DFT results

Q: What does DFT (LDA) give for BaLa2HfO6 in P21/c?
A: The ⟨dNN⟩ (Ba site, 6-fold coordination) is 2.626 Å.